DFT results

PBE run on intermetallic Fe2CoPt3Rh2 (space group No. 25) finished: theoretical energy gap = 0.00 eV
PBE run on PdPtBiSn (space group P3m1), 3 + 3 superlattice finished: ΔE_f = -0.39 eV per atom
PBEsol+D3 run on BiSbSeTe2, atomically thin sheet, parallel-stacked bilayer, Te on top of Se (remark: doubtful) finished: E_vac − E_VBM = 4.75 eV
PBEsol run on InBAl2Sb2As2 (space group No. 25) finished: electronic density of states near the Fermi level (within about 0.4 eV) = 0.075 states/eV per atom
r2SCAN run on LaYLuAlO6 (space group R3), 2 + 2 superlattice finished: calculated density = 6.543 g/cm³, average distance from each atom to its closest neighbor = 2.056 Å, a-axis lattice constant = 5.599 Å, c = 29.49 Å, avg. distance from Y to its 6 NNs = 2.273 Å, avg. distance from Lu to its 6 NNs = 2.242 Å
HSE06@PBE run on indium selenide (InSe), atomically thin sheet finished: CBM depth below vacuum = 4.13 eV
HSE06 run on In3PSb2 (space group No. 156) finished: theoretical energy gap = 0.00 eV
PBEsol run on dysprosium lutetium iridium boride (DyLuIr6B4) (space group No. 191), superlattice with a 1 + 1 repeat (remark: doubtful: differences from other cells or methods may come from unequal k-meshes, smearings or other settings) finished: calculated density = 16.18 g/cm³, average distance from each atom to its closest neighbor = 2.353 Å, c = 6.249 Å, avg. distance from Dy to its 20 NNs = 3.119 Å, avg. distance from Lu to its 20 NNs = 3.114 Å
PBEsol run on SiGeN2O (space group No. 8), superlattice with a 1 + 1 repeat finished: CBM effective mass = 0.55 mₑ
PBE run on HfZrTi2Nb2N6 (space group P3m1), 1 + 1 superlattice finished: electronic density of states near the Fermi level (within about 0.4 eV) = 0.398 states/eV per atom
PBE+D3(BJ) run on magnesium chloride (MgCl2), atomically thin sheet finished: E_vac − E_VBM = 8.24 eV
LDA run on Na2BiSbS3Te (space group No. 8), superlattice with a 3 + 3 repeat finished: CBM effective mass = 0.20 mₑ
RPBE+D3(BJ) run on indium telluride (InTe), atomically thin sheet, two stacked monolayers, same orientation, tellurium over hollow sites (remark: doubtful) finished: E_vac − E_VBM = 4.94 eV
EAM (force field) run on intermetallic CoNiCu2 (space group No. 99) finished: bulk modulus K = 137 GPa
PBEsol run on CdMgAsI (space group No. 160) finished: calculated density = 4.359 g/cm³, average distance from each atom to its closest neighbor = 2.631 Å, a-axis lattice constant = 4.461 Å, c = 22.45 Å, average Mg nearest-neighbor distance = 2.506 Å
PBE+D3(BJ) run on InGaO2, sheet, two layers, turned 180°, O over O (remark: doubtful: the smearing may have much effect on the result) finished: CBM depth below vacuum = 7.22 eV
PBE+D3(BJ) run on cobalt oxide (CoO2), atomically thin sheet finished: work function φ = 7.67 eV
LDA run on vanadium chromium molybdenum nitride (VCrMo2N4) (space group No. 164), superlattice with a 2 + 2 repeat (remark: doubtful: it includes the strain energy of another functional's geometry) finished: ΔE_f = -1.01 eV per atom
r2SCAN run on CuRuRhNiAl4 (space group No. 25), superlattice with a 1 + 1 repeat finished: ΔE_f = -0.73 eV per atom
PBE run on cadmium scandium selenide (CdSc2Se4), atomically thin sheet, parallel-stacked bilayer, Se on top of Sc finished: E_vac − E_VBM = 5.44 eV
SevenNet-0 (machine-learned potential) run on BaSrHfSnO6 (space group No. 216), superlattice with a 1 + 1 repeat finished: ΔE_f = -2.83 eV per atom
LAK run on Mo2TeSSe2 (space group No. 160), superlattice with a 1 + 1 repeat (remark: doubtful: it includes the strain energy of another functional's geometry) finished: ΔE_f = -0.54 eV per atom
PBEsol run on intermetallic IrNiPtCu3 (space group No. 156), superlattice with a 2 + 2 repeat finished: total magnetic moment per atom = 0.15 μB per atom
LDA run on Mo6SiGe (space group F4132), 2 + 2 superlattice finished: ΔE_f = -0.29 eV per atom